Computed values

SrRuZnGa2 in P4/mmm by DFT-r2SCAN -> plasma frequency 3.06 eV, rms Fermi velocity 5.34 ×10⁵ m/s, resistivity times mean free path 32.3 ×10⁻¹⁶ Ω m², lowest plasma frequency 2.90 eV, highest plasma frequency 3.14 eV, resistivity times mean free path along best axis 31.2 ×10⁻¹⁶ Ω m²